IrAsTe (P21/c, #14), neutral As antisite on the Te site, cell size N_atoms = 24
functional: hybrid DFT (HSE06)
computed widest gap near the Fermi level: 0.518 eV
computed gap between filled and empty levels: 0.000 eV